DFT results

EV93 predicts that a (11-20)-oriented surface of CdPb2STe2 (P-3m1) (6.5 Å film) has a calculated bandgap energy of 0.77 eV. PBEsol predicts that Ag2Pd5Sc (I4/mmm) (remark: doubtful) has an electronic density of states near the Fermi level (within about 0.2 eV) of 0.576 states/eV per atom.